Calculated properties

formula & space group & method & mean free path of electrons at 300 K [nm] \\
\hline
KHg2 & Imma & phonons alone in PBEsol, at 300 K & 4.4 \\
AcLa4 & R-3m & phonons alone in PBEsol, at 300 K & 1.0 \\